Relaxed structures from a DFT study of Be on Ga's site at the As core of the Lomer edge dislocation in GaAs (F-43m)

They can include metastable forms and reference structures, such as a clean host or a free molecule. Learned potentials proposed many of the starting structures, and made any amorphous part.

The defect in the dipole's cell (As280BeGa279, charge +1), relaxed in r2SCAN:
560
Lattice="19.9079 -20.1493 -2.0116 19.9108 20.1493 1.9971 0 0 16.0337" pbc="T T T"
Ga 19.939 -18.003 -0.016
As 22.039 -16.566 -0.014
As 18.058 -16.516 -0.017
Ga 20.449 -12.253 -0.013
Ga 24.441 -12.286 -0.013
Ga 16.554 -12.144 -0.012
Ga 12.636 -11.977 -0.009
As 26.518 -10.885 -0.012
As 18.539 -10.753 -0.011
As 22.461 -10.814 -0.013
As 10.618 -10.668 -0.005
As 14.643 -10.674 -0.01
Ga 8.62 -6.671 0
Ga 12.605 -6.673 -0.009
Ga 16.514 -6.563 -0.01
Ga 20.387 -6.477 -0.01
Ga 24.398 -6.465 -0.011
Ga 28.49 -6.367 -0.011
Ga 32.578 -6.371 -0.012
As 10.615 -5.365 -0.004
As 6.713 -5.224 -0.001
As 14.515 -5.224 -0.007
As 18.371 -5.036 -0.009
As 22.332 -5.025 -0.009
As 26.371 -4.971 -0.011
As 34.682 -4.969 -0.012
As 30.536 -4.843 -0.012
Ga 9.39 -1.244 -0.006
Ga 11.825 -1.246 -0.001
Ga 5.536 -0.823 -0.003
Ga 15.68 -0.824 -0.005
Ga 1.513 -0.739 -0.002
Ga 19.701 -0.742 -0.007
Ga 23.744 -0.697 -0.008
Ga 37.252 -0.667 -0.015
Ga 27.847 -0.614 -0.01
Be 33.116 -0.64 -0.013
As 32.822 -1.937 1.869
Ga 35.909 2.177 1.934
Ga 32.27 2.644 1.944
As 19.538 -19.401 1.99
Ga 18.289 -15.104 1.985
Ga 22.26 -15.144 1.99
As 20.327 -13.676 1.99
As 24.35 -13.741 1.99
As 16.476 -13.518 1.992
Ga 18.546 -9.361 1.993
Ga 22.47 -9.369 1.992
Ga 26.513 -9.392 1.992
Ga 10.616 -9.328 1.999
Ga 14.639 -9.33 1.993
As 8.604 -8.013 2.004
As 12.63 -8.014 1.996
As 16.59 -7.93 1.994
As 20.484 -7.9 1.994
As 24.475 -7.928 1.993
As 28.519 -7.872 1.991
Ga 10.607 -4.035 2
Ga 6.828 -3.863 2.005
Ga 14.391 -3.863 1.996
Ga 18.172 -3.625 1.995
Ga 22.148 -3.594 1.995
Ga 26.249 -3.511 1.993
Ga 34.771 -3.481 1.975
Ga 30.611 -3.327 1.984
As 8.781 -2.52 1.996
As 12.438 -2.521 2.006
As 5.103 -2.215 2
As 16.119 -2.214 1.999
As 20.059 -2.146 1.997
As 24.073 -2.115 1.995
As 36.965 -2.111 1.982
As 28.249 -2.022 1.99
Ga 8.182 1.905 1.997
Ga 13.038 1.904 2.003
Ga 4.049 2.096 1.999
Ga 17.176 2.095 2
Ga 21.197 2.146 1.998
Ga 25.14 2.205 1.994
Ga 28.811 2.67 1.972
As 10.614 3.101 2
As 6.239 3.461 1.996
As 14.988 3.456 2.004
As 19.099 3.58 2.002
As 23.076 3.639 1.999
As 26.786 3.929 1.99
As 34.282 3.926 1.987
As 30.547 4.263 1.982
Ga 8.605 7.718 2
Ga 12.631 7.718 2.001
Ga 16.7 7.861 2.002
Ga 20.691 7.898 2.002
Ga 24.59 8.009 1.998
Ga 28.511 8.172 1.993
As 10.618 9.241 2
As 14.626 9.263 2.001
As 18.679 9.333 2.002
As 22.603 9.395 2
As 26.504 9.474 1.998
Ga 24.624 13.586 1.999
Ga 16.744 13.687 2
Ga 20.751 13.675 1.999
As 18.807 15.125 1.998
As 22.768 15.112 1.997
Ga 33.206 -0.645 3.941
Ga 19.94 -18.006 3.995
As 22.038 -16.567 3.994
As 18.063 -16.513 3.994
Ga 20.448 -12.255 3.994
Ga 24.44 -12.286 3.995
Ga 16.553 -12.144 3.996
Ga 12.636 -11.979 3.999
As 26.517 -10.885 3.996
As 18.539 -10.754 3.997
As 22.46 -10.816 3.995
As 10.618 -10.67 4.003
As 14.642 -10.675 3.997
Ga 8.62 -6.672 4.008
Ga 12.605 -6.673 3.999
Ga 16.514 -6.563 3.998
Ga 20.386 -6.477 3.998
Ga 24.395 -6.467 3.997
Ga 28.486 -6.369 3.992
Ga 32.579 -6.372 3.997
As 10.615 -5.366 4.004
As 6.713 -5.225 4.007
As 14.514 -5.224 4.001
As 18.37 -5.036 4
As 22.332 -5.026 3.999
As 26.369 -4.972 3.996
As 34.677 -4.958 3.98
As 30.534 -4.844 3.983
Ga 9.391 -1.244 4.003
Ga 11.826 -1.246 4.007
Ga 5.539 -0.824 4.005
Ga 15.68 -0.824 4.003
Ga 1.521 -0.741 4.004
Ga 19.701 -0.742 4.001
Ga 23.743 -0.697 3.998
Ga 37.295 -0.695 3.984
Ga 27.839 -0.622 3.989
As 7.74 0.521 4
As 13.483 0.518 4.009
As 3.665 0.694 4.003
As 17.561 0.692 4.005
As 21.595 0.747 4.002
As 25.634 0.821 4
As 35.407 0.824 3.974
As 31.776 1.348 3.987
As 29.29 1.351 3.992
Ga 10.616 4.632 4.004
Ga 6.406 4.907 4.002
Ga 14.823 4.904 4.007
Ga 18.879 5.004 4.006
Ga 22.85 5.053 4.003
Ga 26.686 5.302 3.993
Ga 34.374 5.298 3.985
Ga 30.536 5.565 3.984
As 8.583 6.209 4.003
As 12.649 6.209 4.005
As 16.79 6.404 4.007
As 20.811 6.474 4.006
As 24.67 6.631 4
As 28.527 6.834 3.994
As 32.539 6.839 3.992
Ga 10.621 10.749 4.005
Ga 14.634 10.757 4.005
Ga 18.671 10.782 4.006
Ga 22.595 10.789 4.004
Ga 26.503 10.82 4.002
As 16.667 12.222 4.003
As 20.657 12.249 4.003
As 24.552 12.217 4.003
As 12.629 12.275 4.004
Ga 22.96 16.525 4.001
Ga 18.982 16.563 3.999
As 21.075 18.003 3.998
As 19.541 -19.402 6.002
Ga 18.29 -15.102 6.001
Ga 22.259 -15.145 6
As 20.328 -13.676 5.999
As 24.349 -13.741 5.999
As 16.477 -13.516 6.002
Ga 18.545 -9.362 6.001
Ga 22.468 -9.37 6
Ga 26.512 -9.392 6
Ga 10.615 -9.329 6.008
Ga 14.638 -9.332 6.002
As 8.604 -8.014 6.012
As 12.629 -8.015 6.004
As 16.589 -7.932 6.003
As 20.483 -7.9 6.002
As 24.474 -7.929 6.001
As 28.518 -7.872 5.998
Ga 10.607 -4.035 6.008
Ga 6.828 -3.863 6.013
Ga 14.391 -3.863 6.004
Ga 18.172 -3.625 6.004
Ga 22.146 -3.595 6.003
Ga 26.239 -3.518 6.001
Ga 34.813 -3.52 5.995
Ga 30.542 -3.365 5.996
As 8.782 -2.52 6.004
As 12.439 -2.521 6.014
As 5.104 -2.215 6.009
As 16.119 -2.214 6.008
As 20.059 -2.146 6.006
As 24.071 -2.115 6.003
As 36.976 -2.113 5.994
As 28.236 -2.02 6
As 32.821 -2.015 5.985
Ga 8.182 1.905 6.006
Ga 13.037 1.904 6.011
Ga 4.049 2.096 6.007
Ga 17.176 2.095 6.009
Ga 21.195 2.145 6.006
Ga 25.137 2.205 6.004
Ga 35.912 2.196 5.983
Ga 28.797 2.682 5.996
Ga 32.261 2.678 5.992
As 10.614 3.101 6.009
As 6.239 3.461 6.005
As 14.988 3.456 6.013
As 19.098 3.58 6.011
As 23.073 3.639 6.008
As 26.774 3.937 6.002
As 34.281 3.936 5.996
As 30.53 4.281 5.999
Ga 8.604 7.717 6.008
Ga 12.631 7.717 6.009
Ga 16.701 7.861 6.011
Ga 20.692 7.897 6.01
Ga 24.591 8.008 6.005
Ga 28.513 8.168 5.999
As 10.617 9.241 6.008
As 14.626 9.262 6.009
As 18.68 9.333 6.01
As 22.604 9.394 6.008
As 26.506 9.472 6.005
Ga 24.624 13.586 6.008
Ga 16.742 13.692 6.002
Ga 20.751 13.674 6.007
As 18.807 15.127 6.003
As 22.768 15.111 6.005
Ga 19.94 -18.006 8.01
As 22.038 -16.567 8.004
As 18.063 -16.512 8.008
Ga 20.448 -12.255 8.005
Ga 24.441 -12.286 8.004
Ga 16.553 -12.144 8.008
Ga 12.636 -11.979 8.012
As 26.517 -10.884 8.005
As 18.538 -10.754 8.006
As 22.46 -10.816 8.004
As 10.618 -10.67 8.013
As 14.642 -10.675 8.007
Ga 8.62 -6.672 8.016
Ga 12.605 -6.673 8.007
Ga 16.514 -6.563 8.006
Ga 20.386 -6.477 8.006
Ga 24.393 -6.468 8.006
Ga 28.479 -6.378 8.005
Ga 32.579 -6.38 8.005
As 10.615 -5.366 8.012
As 6.713 -5.224 8.015
As 14.514 -5.224 8.01
As 18.37 -5.036 8.008
As 22.331 -5.026 8.007
As 26.367 -4.973 8.006
As 34.684 -4.972 8.004
As 30.529 -4.854 8.005
Ga 9.391 -1.244 8.011
Ga 11.826 -1.246 8.015
Ga 5.539 -0.824 8.014
Ga 15.68 -0.824 8.011
Ga 1.524 -0.742 8.014
Ga 19.701 -0.742 8.01
Ga 23.742 -0.698 8.009
Ga 37.305 -0.7 8.002
Ga 27.834 -0.623 8.007
Ga 33.221 -0.625 8.003
As 7.74 0.521 8.009
As 13.483 0.518 8.018
As 3.665 0.694 8.012
As 17.56 0.692 8.014
As 21.595 0.747 8.011
As 25.632 0.821 8.01
As 35.417 0.823 8.001
As 31.771 1.35 8.004
As 29.285 1.351 8.005
Ga 10.615 4.632 8.013
Ga 6.406 4.907 8.01
Ga 14.823 4.904 8.016
Ga 18.878 5.004 8.014
Ga 22.849 5.053 8.013
Ga 26.682 5.307 8.008
Ga 34.375 5.303 8.002
Ga 30.53 5.577 8.005
As 8.583 6.209 8.012
As 12.649 6.209 8.014
As 16.79 6.404 8.016
As 20.81 6.474 8.015
As 24.667 6.634 8.011
As 28.52 6.841 8.007
As 32.538 6.842 8.003
Ga 10.62 10.748 8.012
Ga 14.635 10.756 8.013
Ga 18.67 10.783 8.012
Ga 22.595 10.788 8.013
Ga 26.505 10.816 8.011
As 16.666 12.225 8.008
As 20.657 12.249 8.011
As 24.554 12.215 8.011
As 12.629 12.273 8.011
Ga 22.962 16.524 8.009
Ga 18.991 16.556 8.008
As 21.078 18.004 8.007
As 19.538 -19.401 10.014
Ga 18.288 -15.104 10.017
Ga 22.26 -15.144 10.009
As 20.327 -13.676 10.009
As 24.35 -13.741 10.007
As 16.476 -13.518 10.012
Ga 18.546 -9.362 10.01
Ga 22.469 -9.369 10.009
Ga 26.512 -9.392 10.01
Ga 10.616 -9.328 10.016
Ga 14.639 -9.33 10.011
As 8.604 -8.013 10.02
As 12.629 -8.014 10.013
As 16.59 -7.93 10.011
As 20.483 -7.9 10.01
As 24.474 -7.928 10.01
As 28.518 -7.872 10.013
Ga 10.607 -4.035 10.016
Ga 6.828 -3.863 10.021
Ga 14.391 -3.864 10.012
Ga 18.172 -3.626 10.012
Ga 22.146 -3.595 10.012
Ga 26.239 -3.518 10.012
Ga 34.813 -3.52 10.014
Ga 30.543 -3.365 10.014
As 8.782 -2.52 10.013
As 12.439 -2.521 10.022
As 5.104 -2.215 10.017
As 16.119 -2.214 10.016
As 20.059 -2.146 10.014
As 24.071 -2.115 10.013
As 36.976 -2.113 10.009
As 28.236 -2.02 10.013
As 32.821 -2.015 10.022
Ga 8.182 1.905 10.014
Ga 13.037 1.904 10.02
Ga 4.049 2.096 10.017
Ga 17.176 2.094 10.017
Ga 21.195 2.145 10.016
Ga 25.137 2.205 10.016
Ga 35.912 2.196 10.018
Ga 28.797 2.682 10.015
Ga 32.261 2.678 10.016
As 10.614 3.1 10.017
As 6.239 3.461 10.014
As 14.988 3.456 10.021
As 19.098 3.58 10.019
As 23.073 3.639 10.017
As 26.774 3.937 10.013
As 34.281 3.936 10.008
As 30.53 4.281 10.011
Ga 8.604 7.717 10.017
Ga 12.631 7.718 10.018
Ga 16.701 7.861 10.019
Ga 20.691 7.899 10.019
Ga 24.591 8.008 10.017
Ga 28.513 8.168 10.015
As 10.617 9.241 10.017
As 14.626 9.263 10.018
As 18.678 9.336 10.019
As 22.604 9.395 10.018
As 26.505 9.472 10.017
Ga 24.625 13.585 10.015
Ga 16.749 13.682 10.016
Ga 20.753 13.673 10.016
As 18.809 15.125 10.014
As 22.769 15.111 10.013
Ga 19.939 -18.003 12.021
As 22.039 -16.566 12.012
As 18.058 -16.517 12.019
Ga 20.449 -12.253 12.013
Ga 24.441 -12.286 12.012
Ga 16.554 -12.144 12.017
Ga 12.636 -11.977 12.019
As 26.517 -10.885 12.014
As 18.539 -10.753 12.014
As 22.461 -10.814 12.012
As 10.618 -10.668 12.02
As 14.643 -10.674 12.015
Ga 8.62 -6.671 12.025
Ga 12.605 -6.673 12.016
Ga 16.514 -6.563 12.015
Ga 20.386 -6.477 12.015
Ga 24.396 -6.467 12.015
Ga 28.486 -6.369 12.018
Ga 32.579 -6.372 12.014
As 10.615 -5.365 12.021
As 6.713 -5.224 12.024
As 14.514 -5.224 12.018
As 18.37 -5.036 12.017
As 22.332 -5.026 12.016
As 26.369 -4.972 12.017
As 34.677 -4.958 12.028
As 30.534 -4.844 12.027
Ga 9.391 -1.244 12.019
Ga 11.826 -1.246 12.024
Ga 5.539 -0.824 12.022
Ga 15.68 -0.824 12.02
Ga 1.521 -0.741 12.025
Ga 19.701 -0.742 12.019
Ga 23.743 -0.697 12.019
Ga 37.295 -0.695 12.019
Ga 27.839 -0.622 12.024
As 7.74 0.52 12.017
As 13.483 0.518 12.026
As 3.665 0.694 12.021
As 17.56 0.692 12.022
As 21.595 0.747 12.02
As 25.634 0.821 12.019
As 35.407 0.824 12.027
As 31.776 1.348 12.022
As 29.291 1.351 12.019
Ga 10.616 4.632 12.021
Ga 6.406 4.907 12.019
Ga 14.823 4.904 12.024
Ga 18.879 5.004 12.023
Ga 22.85 5.053 12.022
Ga 26.686 5.302 12.022
Ga 34.374 5.298 12.019
Ga 30.536 5.565 12.026
As 8.583 6.209 12.021
As 12.649 6.209 12.022
As 16.79 6.404 12.024
As 20.811 6.474 12.023
As 24.67 6.631 12.021
As 28.527 6.834 12.02
As 32.539 6.839 12.014
Ga 10.62 10.748 12.022
Ga 14.635 10.756 12.022
Ga 18.67 10.783 12.024
Ga 22.594 10.789 12.022
Ga 26.503 10.82 12.02
As 16.666 12.226 12.025
As 20.656 12.25 12.021
As 24.552 12.218 12.02
As 12.629 12.273 12.023
Ga 22.962 16.523 12.019
Ga 18.991 16.556 12.02
As 21.078 18.003 12.017
Ga 33.207 -0.645 12.066
As 19.527 -19.403 14.019
Ga 18.293 -15.101 14.018
Ga 22.261 -15.143 14.016
As 20.33 -13.673 14.016
As 24.351 -13.741 14.015
As 16.476 -13.519 14.019
Ga 18.546 -9.361 14.018
Ga 22.47 -9.369 14.017
Ga 26.513 -9.391 14.018
Ga 10.616 -9.327 14.024
Ga 14.639 -9.33 14.019
As 8.604 -8.013 14.029
As 12.63 -8.014 14.021
As 16.59 -7.93 14.02
As 20.484 -7.9 14.019
As 24.475 -7.928 14.019
As 28.519 -7.872 14.02
Ga 10.607 -4.035 14.025
Ga 6.828 -3.863 14.03
Ga 14.391 -3.863 14.021
Ga 18.173 -3.625 14.021
Ga 22.148 -3.594 14.02
Ga 26.249 -3.511 14.02
Ga 34.771 -3.481 14.033
Ga 30.611 -3.327 14.026
As 8.781 -2.52 14.021
As 12.439 -2.521 14.031
As 5.103 -2.215 14.026
As 16.119 -2.214 14.025
As 20.059 -2.146 14.023
As 24.073 -2.115 14.022
As 36.965 -2.111 14.022
As 28.249 -2.022 14.023
Ga 8.182 1.905 14.023
Ga 13.038 1.904 14.028
Ga 4.048 2.096 14.026
Ga 17.176 2.095 14.026
Ga 21.197 2.146 14.024
Ga 25.14 2.205 14.026
Ga 28.811 2.67 14.039
As 10.614 3.101 14.026
As 6.239 3.461 14.022
As 14.988 3.456 14.029
As 19.099 3.58 14.028
As 23.075 3.639 14.025
As 26.786 3.929 14.025
As 34.282 3.926 14.018
As 30.547 4.263 14.028
Ga 8.605 7.717 14.025
Ga 12.631 7.717 14.026
Ga 16.7 7.861 14.028
Ga 20.691 7.897 14.027
Ga 24.59 8.009 14.024
Ga 28.511 8.172 14.021
As 10.618 9.241 14.026
As 14.626 9.262 14.026
As 18.679 9.333 14.027
As 22.603 9.395 14.025
As 26.504 9.474 14.023
Ga 24.624 13.586 14.025
Ga 16.742 13.692 14.031
Ga 20.751 13.675 14.026
As 18.807 15.127 14.026
As 22.768 15.112 14.023
As 32.822 -1.937 14.139
Ga 35.909 2.177 14.066
Ga 32.27 2.644 14.064
As 7.739 0.52 16.026
As 13.483 0.518 16.034
As 3.661 0.694 16.029
As 17.56 0.692 16.03
As 21.595 0.747 16.028
As 25.635 0.818 16.026
As 35.309 0.779 16.017
As 31.846 1.226 16.021
As 29.339 1.322 16.022
Ga 10.616 4.632 16.03
Ga 6.407 4.907 16.027
Ga 14.823 4.904 16.032
Ga 18.878 5.004 16.031
Ga 22.85 5.053 16.029
Ga 26.683 5.304 16.025
Ga 34.373 5.297 16.019
Ga 30.531 5.574 16.022
As 8.584 6.21 16.029
As 12.649 6.209 16.03
As 16.79 6.404 16.033
As 20.811 6.474 16.031
As 24.668 6.633 16.028
As 28.522 6.839 16.024
As 32.539 6.841 16.02
Ga 10.621 10.749 16.029
Ga 14.634 10.757 16.03
Ga 18.671 10.782 16.031
Ga 22.595 10.789 16.03
Ga 26.503 10.82 16.028
As 16.667 12.222 16.03
As 20.657 12.249 16.029
As 24.552 12.217 16.028
As 12.629 12.275 16.03
Ga 22.96 16.525 16.027
Ga 18.982 16.563 16.03
As 21.075 18.003 16.025
